DFT results

rev-vdW-DF2 predicts that the reaction Ru(CH3NC(CH3)NCH2)(Me-amd)(CO)2* → Ru(Me-amd)(CO)2* + CH3NC(CH3)NCH2* on Ru/Si-terminated CsCl-type RuSi(110) (Me-amd: N,N'-dimethylacetamidinate) (remark: this method missed its lab check) has an ETS − EIS, with the adsorbed reactant as initial state of 0.93 eV.
rev-vdW-DF2 gives the NH(a) → H(a) + N(a) dissociation step on the Al/Ni-terminated NiAl(110) facet (remark: not checked against measurements) a ΔE_rxn (species adsorbed separately) of 0.43 eV.
ωB97X-D3(BJ) (ωB97X-V for some structures) predicts that the gas-phase reaction MoOCl4 + cyclo[CH2SiH2CH2SiH2] → MoO(CH2SiH2CH2SiH2Cl)Cl3 (second reactant: a molecular model of a carbosilane ring of two Si; surface modeled: a low-k organosilicate) has an activation entropy at 298 K and 1 bar relative to the separated reactants on the singlet surface of -175.0 J/(mol K) and a ΔZPVE from the separated reactants to the singlet TS of 3.5 kJ mol⁻¹.
HSE06 on r2SCAN geometries predicts that an In atom (bonded to 6 O; 3.97 Å from the defect) at an O vacancy holding one H (charge -1; as H on metal; the missing O was bonded to 1 In and 2 Zn; nearest metals Zn at 1.9 Å, Zn at 2.2 Å, In at 2.4 Å, In at 2.8 Å and Zn at 3.1 Å) in amorphous mixed oxide of indium, gallium and zinc in the atomic proportions 2:1:3 (remark: such values missed their lab check, which had only other elements; a learned potential made the glass; it may ionize in a larger cell; metals trap two of the electrons, and in HSE06 such forms are almost never as stable as charge +1) has a C_Q(¹¹⁵In) of 211 MHz.